bare Cu(111), surface Cu atom (bonded to 9 Cu, and to Cl and Ta of the adsorbate; 0.1 Å above the adsorbate-free surface's top heavy atom; one of 3 alike) beside the adsorbed product of the step TaCl5 → TaCl4* + Cl*, coverage 1.14 per nm²
functional: PBEsol ΔSCF on r2SCAN+rVV10 geometries
remark: its lab check passed, but had no case like this; the product may have lower forms
Cu 2p3/2 binding energy (referenced to the Fermi level, calibrated to one measured line): 932.64 eV
binding energy offset of the copper 2p3/2 photoemission peak from the substrate's own peak: -0.17 eV